Computed values

r2SCAN+rVV10 gives an unsupported (100) nanosheet comprising 6 cationic layers of m-HfO2 (P21/c) (each face with 1 O exchanged for NH per 27 Å²) (remark: not checked against measurements) an E_surf (mean of both faces, relative to the crystal and free NH3 and H2O at 0 K) of 2.9 J m⁻², a ΔE vs. bulk m-phase (P21/c) and free NH3 and H2O at 0 K of 808.4 meV per cation and a reaction energy relative to the bare film per O replaced by NH, with NH3 consumed and H2O released (negative if favorable) of 1.112 eV. one-shot HSE06 on r2SCAN+rVV10 orbitals and geometries predicts that a freestanding ZrO2 thin film with (111) surfaces and 5 cation layers derived from the cubic P-43m structure (at +1.5% biaxial strain, bare, held to its symmetry) (remark: not checked against measurements; keeps its phase only while its symmetry is held) has an E_surf (mean of both faces, relative to the equally strained crystal) of 1.2 J m⁻² and an energy with respect to strain-free monoclinic bulk (P21/c) of 493.0 meV per cation.